DFT results

With N12, we obtain for monoclinic Cd2Hg4S3Se3 [Cm] (-2.4% isotropic strain within the (100) plane) a volume of 27 Å³/atom.

With PET-OMat-S (machine-learned potential), we obtain for cubic NbPt7 [Fm-3m] a formation energy of -0.3 eV/atom.